With ωB97M-V//ωB97X-D3(BJ), we obtain for the gas-phase reaction C6H5NH2 + Si(OH)3(Si(OH)3) → SiH(OH)3 + Si(OH)3(NHC6H5) (second reactant: a molecular model of an oxygen vacancy, which is an Si-Si bond; surface modeled: silica) a Eckart tunneling factor at the highest transition state (100 °C) of 1, a Eckart tunneling factor at the highest transition state (200 °C) of 1, a Eckart tunneling factor at the highest transition state (300 °C) of 1 and a Eckart tunneling factor at the highest transition state (400 °C) of 1.
With RPBE//rev-vdW-DF2, we obtain for the decomposition of surface-bound CH3OH to surface-bound CH2OH and H on Rh(111) with 7.0 coadsorbed Cl atoms per nm² (1.01 nm² cell) a reverse activation barrier from the separately adsorbed products of 0.44 eV, an energy of the transition state relative to the gas-phase reactant of 1.57 eV and an energy of the transition state less that on the clean surface, both relative to the gas of 0.71 eV.
With r²SCAN+rVV10, we obtain for a freestanding ZrO2 membrane with (001) faces and 6 cation layers, derived from the centrosymmetric Pbcn polymorph (indexed on a 5.0 × 5.6 × 5.2 Å cell, with 2 H2O taken up on each face per 28 Å² cell) (remark: not checked against measurements; the Pbcn crystal isn't quite a minimum; it may have no barrier to the lower form; sensitive to the arrangement of H; only metastable; the k-mesh can miss a band edge) an ionisation energy (mean of both faces) of 6.86 eV, an electron affinity (mean of both faces) of 1.95 eV and a theoretical band gap (counting any surface states) of 4.90 eV.
Calculations on B1 NbC with PBEsol (remark: not checked against measurements) yield a ballistic conductance per area (across the (001) plane) of 0.936 ×10¹⁵ S/m², a ballistic conductance per area (across the (110) plane) of 1.07 ×10¹⁵ S/m², a ballistic conductance per area (across the (111) plane) of 1.12 ×10¹⁵ S/m² and a ballistic conductance per area (mean over all planes) of 1.06 ×10¹⁵ S/m².
Calculations on Mg-doped wurtzite BeO with Mg on 41.7% of cation sites (stress-free, one quasi-random Be28Mg20O48 cell, single domain) with LDA (remark: not checked against measurements; uncertain, as one strain is very soft) yield a piezoelectric constant d33 of 17.1 pm/V, a piezoelectric constant d31 of -7.1 pm/V and a piezoelectric constant d15 of -3.2 pm/V.
Calculations on the MoSCl3⁺ + Cl + 2e⁻ channel in electron ionization of gaseous MoSCl4 with r²SCAN-D4//ωB97X-D3(BJ) (remark: not checked against measurements) yield a thermochemical threshold energy at 0 K of 10.46 eV.
With RPBE, we obtain for MgZn2-type Cu2Cd (remark: not checked against measurements) a squared Drude plasma energy (along a) of 49.5 eV² and a squared Drude plasma energy (along c) of 42.4 eV².
Calculations on SiFI on Si-terminated NiSi2(111) with r²SCAN+rVV10//rev-vdW-DF2 (remark: the same calculation in rev-vdW-DF2 missed its lab check; some starts fell apart, so it may be short-lived) yield a formation energy (against HF(g), SiH4(g), HI(g) and H2(g)) of -2.30 eV.
Calculations on a Ga atom (bonded to 4 O; 3.15 Å from the defect) at an O vacancy holding one H (charge -1; as H on metal; the missing O was bonded to 2 In and 1 Ga; nearest metals In at 1.8 Å, Ga at 2.1 Å, In at 2.4 Å, In at 3.5 Å and Ga at 3.5 Å) in amorphous InGaZnO4 cooled from the melt at 270 K/ps with HSE06 on r²SCAN geometries (remark: such values missed their lab check; a learned potential made the glass; it may ionize in a larger cell; metals trap two of the electrons, and in HSE06 such forms are almost never as stable as charge +1) yield a quadrupole coupling C_Q of ⁷¹Ga of 30.7 MHz.
Calculations on Ru interstitial in a-Al2SiO5 (charge +1, Fermi level at mid-gap, mean over cells' lowest sites) with r2SCAN (remark: not checked against measurements; a learned potential made the glass) yield a solution energy (against bulk Ru) of 3.69 eV and a solution energy (against a free Ru atom) of -2.59 eV.
Calculations on the reaction Si-N + H2O → Si-OH + H-N of one molecule with one Si-N bond in Si52N56H16 model of Si-rich a-SiN:H with 13% hydrogen content (lowest found in a search over such bonds) with r²SCAN on r²SCAN+rVV10 geometries (remark: barely checked against measurements; the glass is a bond-switching model; probably about 0.2 eV too low, to judge by coupled cluster on molecules) yield a transition-state energy (relative to the free gas and the empty glass) of 0.02 eV.
With ωB97M-V//r²SCAN+rVV10, we obtain for HBr adsorbed on hydroxylated monoclinic HfO2(-111), with 2.3 terminal OH, 2.3 bridging OH and 2.3 H2O per nm² (coverage 0.76 per nm², intact) (remark: not checked against measurements; at best metastable, as a reacted form is lower in r2SCAN+rVV10) an adsorption energy (negative if bound) of -0.43 eV.
With ωB97X-D3(BJ), we obtain for the reactant complex of the gas-phase ligand exchange IrCp(CO)2 + AlCl3 → IrCl(CO)2 + AlCpCl2 (singlet) an entropy at 298 K and 1 bar relative to the separated reactants of -186.1 J/(mol K), a Ir-Al distance (additional bond between the two reactants) of 2.54 Å, a Ir-Al Mayer bond order (additional bond between the two reactants) of 0.56 and a total Hirshfeld charge on the first reactant's atoms of 0.50 e.
With ωB97M-V//r²SCAN+rVV10, we obtain for the reaction AsH3(g) → AsH2* + H* (dissociative adsorption) at the two atoms of one dimer (bare Ge and bare Ge) on H-terminated Si(001)-(2×1) except at the reaction site (2.36 nm² cell) (remark: r2SCAN+rVV10 missed its lab check on barriers) an activation barrier (from the adsorbed state) of 0.89 eV, a transition-state energy (relative to the separated reactants) of 0.08 eV and a reverse barrier of 2.21 eV.
Calculations on F⁻ formation via the gas-phase ion-pair process OF + e → F⁻ + O⁺ + e with CCSD(T)//ωB97X-D3(BJ) (remark: not checked against measurements) yield a thermochemical threshold energy at 0 K of 12.28 eV.
With r²SCAN-D4//ωB97X-D3(BJ), we obtain for the gas-phase dissociative electron attachment e⁻ + ZrCl3(NEt2) → ZrCl3 + NEt2⁻ (remark: not checked against measurements) a thermochemical threshold energy at 0 K of 3.10 eV.
With scalar-relativistic LDA, we obtain for an isolated pair of neutral O and Mg atoms (lowest electronic state found, head-on collision, by centre-of-mass energy) (remark: not checked against measurements) a distance of closest approach (at 1000 eV) of 0.3021 Å and a distance of closest approach (at 3000 eV) of 0.1721 Å.
Calculations on the aqueous equilibrium [GeCl4(H2O)] + Cl⁻ ⇌ [GeCl5(H2O)]⁻ with PBE0-D3(BJ)/SMD//B3LYP-D4 with 12 explicit outer waters (remark: the same calculation in ωB97M-V/SMD missed its lab check; the method's mean absolute error on like measurements is 2.2 log units; a species often fell apart among outer waters) yield a log10 of the binding constant at 25 °C of -1.1.
Calculations on an adatom of Ru on free-standing monolayer h-BN with HSE06 yield a most stable charge with Fermi level in mid gap of 0.00 e, a highest stable charge of 1 e and a lowest stable charge of -1 e.
Calculations on boron-doped GaN, hexagonal BN-like polymorph with planarity enforced, 4.17% cation-site doping (clamped to the wurtzite phase's (0001) plane at -2% biaxial strain, one quasi-random Ga46B2N48 cell) with HSE06 on r²SCAN+rVV10 geometries (remark: this method missed its lab check) yield a theoretical band gap (counting any defect levels) of 3.38 eV.
With HSE06 on r²SCAN geometries, we obtain for an In atom (bonded to 5 O; to 6 O without the defect; 3.22 Å from the defect) at interstitial H (charge +1; as a hydroxyl; nearest metals Ga at 2.5 Å, In at 2.6 Å, In at 2.6 Å, Zn at 2.8 Å and In at 2.9 Å) in amorphous In-Ga-Zn oxide (In:Ga:Zn = 2:1:1) (remark: such values missed their lab check, which had only other elements; a learned potential made the glass) a quadrupole coupling C_Q of ¹¹⁵In of 414 MHz.
With r²SCAN+rVV10, we obtain for H2O on NH2/H-terminated Si(100)-(2×1), one of each per dimer, with the NH2 groups all on one side of the dimer row (coverage 0.85 per nm², intact) (remark: not checked against measurements) an adsorption energy (negative if bound) of -0.55 eV.
With r2SCAN, we obtain for the [1-210](10-14) symmetric tilt GB (tilt axis, then GB plane) in hcp Zr (remark: this method missed its lab check; may include another fault beside the boundary; may depend on the cell's size) a grain boundary energy of 0.676 J/m² and an excess volume per area of -0.02 Å.
Calculations on the reaction CH3CCH2* → CH2CCH2* + H* on Al/Rh-terminated RhAl(110) with RPBE//rev-vdW-DF2 yield an activation barrier from the adsorbed reactant of 0.61 eV.
With PBEsol on r²SCAN geometries, we obtain for the model's 6 W atoms bonded to ten W and one Hf in the electrode in a stack of monoclinic HfO2(010) between W(110) electrodes (remark: atoms' shifts narrowly missed their lab check; one small model of the interface) a mean initial-state W 4f binding-energy shift (relative to the mean line inside the electrode) of -0.25 eV, a lowest initial-state W 4f binding-energy shift (relative to the mean line inside the electrode) of -0.48 eV and a highest initial-state W 4f binding-energy shift (relative to the mean line inside the electrode) of -0.10 eV.
Calculations on monoclinic P21/c Hf0.5Zr0.5O2 (clamped to the polar phase's (001) plane at -1% biaxial strain, in its own lowest orientation, one quasi-random Hf16Zr16O64 cell) with PBEsol (remark: not checked against measurements) yield an energy relative to the polar Pca21 film of -48.0 meV per formula unit.
Calculations on the gas-phase dissociation iPr-amd → (CH3)2CHNC(CH3)N + iPr (parent molecule: the neutral radical of the N,N'-diisopropylacetamidinato ligand) with B2GP-PLYP-D3(BJ)//ωB97X-D3(BJ) (remark: not checked against measurements) yield a bond dissociation energy at 0 K of 3.09 eV.
Calculations on the point defect S_{O} in monoclinic Ga2O3 (threefold (two octahedral Ga neighbors) O site, neutral, 1e20 defects/cm³) with r²SCAN + T-matrix and Boltzmann transport (remark: this method missed its lab check; the longest shear waves are probably too slow) yield a mean phonon-defect scattering rate (1 THz) of 0.068 ns⁻¹.
Calculations on Se substituting for N at the I2 intrinsic stacking fault on (0001) in GaN [#186] (charge +1) with r2SCAN yield a Bader charge of Se (on the site nearest the fault plane) of -0.91 e, a distance from Se to its nearest atom (on the site nearest the fault plane) of 2.313 Å, a Bader charge of Se (far from the fault) of -0.93 e and a distance from Se to its nearest atom (far from the fault) of 2.317 Å.
With HSE06, we obtain for V_O with added F near the a-SiO2/a-InGaZnO4 interface (model 2) (1.7 Å into the amorphous SiO2 from interface 1) (remark: one site in one model; includes a wider rearrangement of the stack; a nearby site is lower; a lower state of another sort isn't counted; not checked against measurements) a passivation reaction energy (negative if exothermic) exchanging atoms with F2 molecules (Fermi level at mid-gap of amorphous InGaZnO4) of -4.48 eV and a passivation reaction energy (negative if exothermic) from HF, releasing 1/2 H2 (Fermi level at mid-gap of amorphous InGaZnO4) of -1.58 eV.
Calculations on gaseous BH3 with PBE0-D3(BJ) yield a dipole moment of 0.00 D, a HOMO energy of -9.92 eV, a theoretical HOMO-LUMO gap of 7.95 eV, a zero-point energy of 68.7 kJ/mol and a standard entropy at 298 K of 188 J/(mol K).
Calculations on P21/c-phase HfO2 with 12.5% of the cation sites taken by Y and 6.25% of the anion sites taken by F (stress-free, one quasi-random Hf28Y4O60F4 cell) with r2SCAN (remark: not checked against measurements) yield a shortest edge of the pseudocubic cell of 5.176 Å, a middle edge of the pseudocubic cell of 5.204 Å and a longest edge of the pseudocubic cell of 5.339 Å.